{"compound": "Ni3RhZn intermetallic", "space_group": "P21/m", "method": "r2SCAN meta-GGA", "μ_0M_s [T]": 0.47, "spin polarization at the Fermi level [%]": -52}